r²SCAN predicts that PtHfO4 (P2/m) has a proportion of the positive part of the thermal expansion coefficient α at 300 K cancelled by phonons with Grüneisen parameter γ < 0, from the r2SCAN functional of 16 % and a direction-averaged CLTE at 300 K (full QHA with r2SCAN) of 3.4 10⁻⁶/K.
r²SCAN predicts that copper has a proportion of the positive part of the thermal expansion coefficient α at 300 K cancelled by phonons with Grüneisen parameter γ < 0, from the r2SCAN functional of 0.00 %, a direction-averaged CLTE at 300 K (full QHA with r2SCAN) of 16.1 10⁻⁶/K and a thermal mismatch stress per kelvin on silicon (r2SCAN thermal expansion) of 2.85 MPa/K. Measurements on it find a linear thermal expansion coefficient of 17 10⁻⁶/K (mean value).
r²SCAN gives gadolinium orthoaluminate perovskite a proportion of the positive part of the thermal expansion coefficient α at 300 K cancelled by phonons with Grüneisen parameter γ < 0, from the r2SCAN functional of 0.00 % and a direction-averaged CLTE at 300 K (full QHA with r2SCAN) of 7.0 10⁻⁶/K.
r²SCAN predicts that Rb3KLi2Fe2F12 (Pn-3m) has a proportion of the positive part of the thermal expansion coefficient α at 300 K cancelled by phonons with Grüneisen parameter γ < 0, from the r2SCAN functional of 0.00 %.
r²SCAN+rVV10 predicts that LiBiSe2 (Fd-3m) has a proportion of the positive part of the thermal expansion coefficient α at 300 K cancelled by phonons with Grüneisen parameter γ < 0, from the r2SCAN functional of 0.00 % and a Young's modulus times the square of the dispersion-corrected r2SCAN mean linear thermal expansion coefficient at 300 K of 50.8 J/(m³ K²).
r²SCAN predicts that spinel magnesium cobaltite has a proportion of the positive part of the thermal expansion coefficient α at 300 K cancelled by phonons with Grüneisen parameter γ < 0, from the r2SCAN functional of 5 % and a direction-averaged CLTE at 300 K (full QHA with r2SCAN) of 4.6 10⁻⁶/K.
r²SCAN predicts that FeCoGa (P-3m1) has a proportion of the positive part of the thermal expansion coefficient α at 300 K cancelled by phonons with Grüneisen parameter γ < 0, from the r2SCAN functional of 0.00 %, a direction-averaged CLTE at 300 K (full QHA with r2SCAN) of 13.6 10⁻⁶/K and a thermal mismatch stress per kelvin on silicon (r2SCAN thermal expansion) of 2.06 MPa/K.
r²SCAN predicts that CaNiO3 (Cmcm) has a proportion of the positive part of the thermal expansion coefficient α at 300 K cancelled by phonons with Grüneisen parameter γ < 0, from the r2SCAN functional of 0.00 % and a direction-averaged CLTE at 300 K (full QHA with r2SCAN) of 8.6 10⁻⁶/K.